At the DFT-PBE level, the (010) surface of FeNiB2 (space group Pmn21) (10.2 Å film) (remark: doubtful: it includes the strain energy of another functional's geometry) shows a surface energy of 2.44 J/m2.
At the MACE-MPA-0+D3(BJ) (machine-learned potential) level, a neutral v_Cd center in MgCdZnO3 (space group P3m1) (24-atom supercell, referenced to the pure elements) shows a formation energy of 3.04 eV.
According to DFT-PBE, pyrite-type TiO2 (space group Pa-3) has an electron effective mass of 0.81 m_e. In the lab, TiO2 (anatase, I41/amd) shows an electron mass of 1 m_e (approximate).
At the r²SCAN+rVV10 level, a freestanding sheet of SnGe2S3Se3 (space group P31m) (3 layers thick) shows a calculated smallest direct gap of 0.698 eV.